At the DFT-PBEsol level, Mo2NbVSe8 (Pmm2) (remark: doubtful: it includes the strain energy of another functional's geometry) shows an E$_{mix}$ (ref. MoVSe$_{4}$ and MoNbSe$_{4}$, both Pmma) of 2.970 meV per atom.